Computed values

Within r2SCAN, the (110) surface of PtAu3 in Pmmm (7.0 Å film) is found to have a calculated energy band gap of 0.00 eV.

Within r²SCAN+rVV10+SOC, ordered Mg₀.₅Cd₀.₂₅Hg₀.₂₅Se in #8 is found to have a calculated Eg (direct) of 1.288 eV.

Within r2SCAN, a neutral Na monovacancy in NaTlS₃ in #8 (30-atom cell) is found to have an average nearest-neighbor outward relaxation at the defect site of -0.026 Å and a maximum host-atom displacement Δr_max of 0.295 Å.

Within HSE06, InAl3As3Sb in P3m1 is found to have a lattice constant a of 4.168 Å, a c lattice constant of 13.73 Å, a density ρ of 4.359 g/cm^3, an average nearest-neighbor distance of 2.514 Å and a smallest interatomic separation of 2.457 Å.

A neutral Au monovacancy (site 1 of 3) in ordered SrAu₂In₀.₅Ga₁.₅ in #115 (30-atom cell, from the pure elements) was studied in WC (remark: doubtful: it includes the strain energy of another functional's geometry), where its energy of formation equals 1.28 eV.

Al on the Ni site (site 2 of 4) in Ni₇Zn₃ in #12 (7.14% Al) was studied in HSE03, where its average DOS within approximately ±0.4 eV of the Fermi level equals 0.303 states/eV per atom, its spin polarization ratio near the Fermi energy equals -16.91 %, its net spin magnetisation per cell equals 5.205 μB and its highest spin magnetic moment among all atomic sites equals 0.838 μB.

ScZrZn₂ in #63 was studied in BEEF-vdW, where its average DOS within approximately ±0.2 eV of the Fermi level equals 0.866 states/eV per atom.

Within EAM (force field), PtCuAg4 in C2/m is found to have an isotropic aggregate VS of 1.867 km s⁻¹ and a Debye temperature from elastic constants of 250.5 K.

Within r2SCAN, Ag substituting for Al in V2AlC MAX phase in P63/mmc (1 in 8) is found to have an average DOS within approximately ±0.4 eV of the Fermi level of 0.572 states/eV per atom.

Se on the Te site in stannite-type Cu₂CdSiTe₄ (1 in 16) was studied in PBEsol, where its substitutional energy equals -0.35 eV.

Within optPBE-vdW, the (100) surface of PdAuAgIn in I-4m2 (8.3 Å film) (remark: doubtful: it includes the strain energy of another functional's geometry) is found to have an E_surf of 0.94 J m-2.

ZnHfN₂ in #122 was studied in r2SCAN, where its formation energy from the elements equals -1.09 eV/atom.

Within PBEsol, a (001)-cut slab of ordered Mg₀.₅Zn₀.₅O (about 12 Å thick ({110} on the underlying cubic axes), with Cd for the outermost Zn) is found to have a conduction band minimum below the vacuum level of 4.01 eV.

Ag₂ZnGeTe₄ in #121 was studied in LDA, where its average DOS within approximately ±0.4 eV of the Fermi level equals 0.253 states/eV per atom.

Within DD-RSH-CAM, a neutral Mg monovacancy in ordered Mg₀.₅Zn₀.₅S₀.₅Se₀.₅ in #186 (32-atom cell) (remark: doubtful: the moment doesn't fit the electron count, so bands are partly filled on this k-mesh) is found to have a calculated maximum bandgap in the neighbourhood of the Fermi energy of 2.623 eV, a calculated E_gap (HOMO-LUMO) of 0.000 eV, a net spin magnetisation per cell of 1 μB and a highest spin magnetic moment among all atomic sites of 0.261 μB.

the Y₃Cu₄Zn₂ (010) surface in #12 (4.3 Å film) was studied in HSE06, where its calculated energy band gap equals 0.00 eV.